r2SCAN+U gives AgMnPO4 (P-1) an E(VB) − E(VB−1) in the spin channel of the valence-band maximum of 0.01 eV.